First-principles data

Formula & Space group & Case & Functional & Remark & Seebeck coefficient (1e+18 cm⁻³ doping, 900 K) [uV/K] & Seebeck coefficient (1e+19 cm⁻³ doping, 900 K) [uV/K] & Seebeck coefficient (1e+20 cm⁻³ doping, 900 K) [uV/K] & Seebeck coefficient (1e+21 cm⁻³ doping, 900 K) [uV/K] \\
\hline
BaSrAuP & F-43m & electrons & r²SCAN with spin–orbit coupling & The undoped crystal's own electrons and holes change the coefficient by 10 μV/K or more up to 10¹⁹ per cm³ at 900 K, and the second set's often at heavier doping and lower temperature too. Those values hang on the gap, and on giving electrons and holes the same relaxation time. r2SCAN usually makes a gap too narrow. HSE06 gives these bands a gap of 0.91 eV & -320 & -427 & -247 & -98 \\